Q: What does PET-OMat-S (machine-learned potential) give for orthorhombic Sc₂AlN₃ (space group Cmc2₁) (remark: without LO-TO splitting)?
A: The highest optical phonon frequency at Γ is 693 cm-1.

Q: What does PET-MAD-S 1.6 (machine-learned potential) give for rhombohedral BeSnAs₂ (space group R3m) (remark: without LO-TO splitting)?
A: The highest optical phonon frequency at Γ is 457 cm-1.

Q: What does DFT-PBE give for trigonal CaInAl₂As (space group P3m1) (remark: without LO-TO splitting)?
A: The highest optical phonon frequency at Γ is 246 cm-1.

Task: estimate the PET-OMat-S (machine-learned potential) result for Pb2Si3C5 (space group C2) (remark: without LO-TO splitting).
Answer: highest optical phonon frequency at Γ 795 cm-1

Task: estimate the DFT-PBEsol result for rhombohedral ordered PbS₀.₈Se₀.₂ (space group R3̄m) (remark: without LO-TO splitting).
Answer: highest optical phonon frequency at Γ 231 cm-1

Task: estimate the DFT-PBE result for tetragonal AgFeAs (space group P4/nmm) (remark: without LO-TO splitting).
Answer: highest optical phonon frequency at Γ 292 cm-1

Task: estimate the MACE-MPA-0+D3(BJ) (machine-learned potential) result for monoclinic In₆Te₂Se₃S (space group Cm) (remark: without LO-TO splitting).
Answer: highest optical phonon frequency at Γ 263 cm-1

Task: estimate the DFT-PBE result for monoclinic HfGeN₂O (space group Cc) (remark: without LO-TO splitting).
Answer: highest optical phonon frequency at Γ 855 cm-1

Q: What does DFT-PBE give for trigonal ordered In₀.₅Ga₀.₅Sb (space group P3m1) (remark: without LO-TO splitting)?
A: The highest optical phonon frequency at Γ is 195 cm-1.

Task: estimate the DFT-PBE result for TiNiGe2 (space group Pmn21) (remark: without LO-TO splitting).
Answer: highest optical phonon frequency at Γ 302 cm-1

Task: estimate the PET-OMat-S (machine-learned potential) result for monoclinic ordered Ta₀.₅Nb₀.₅Ru (space group P2/m) (remark: without LO-TO splitting).
Answer: highest optical phonon frequency at Γ 230 cm-1

Q: What does MACE-MPA-0+D3(BJ) (machine-learned potential) give for rhombohedral ordered InTe₀.₅Se₀.₅ (space group R3m) (remark: without LO-TO splitting)?
A: The highest optical phonon frequency at Γ is 202 cm-1.

Q: What does DFT-PBE give for TiPdSi2 (space group Pmc21) (remark: without LO-TO splitting)?
A: The highest optical phonon frequency at Γ is 411 cm-1.

Q: What does r2SCAN+rVV10 give for rhombohedral C (carbon) (space group R3̄m) (remark: without LO-TO splitting)?
A: The highest optical phonon frequency at Γ is 1613 cm-1.
As measured, C (diamond, Fd-3m) has a highest zone-centre phonon of 1332 cm⁻¹ (single crystal, T2g, Raman).

Task: estimate the DFT-PBEsol result for orthorhombic ordered GaP₀.₄As₀.₆ (space group Imm2) (remark: without LO-TO splitting).
Answer: highest optical phonon frequency at Γ 364 cm-1

Q: What does DFT-PBEsol give for RuIrSi2 (space group P4/mmm) (remark: without LO-TO splitting)?
A: The highest optical phonon frequency at Γ is 419 cm-1.